DFT results

O6SrV2 (010) surface in C2/m, 3.6 Å film by PBEsol+U (remark: doubtful: it includes the strain energy of another functional's geometry) -> E_surf 0.50 J/m²